{"compound": "Cr on Mo's site beside an adatom of H in free-standing monolayer 2H-MoS2", "method": "r²SCAN+rVV10", "most stable charge with Fermi level in mid gap [e]": 0.00}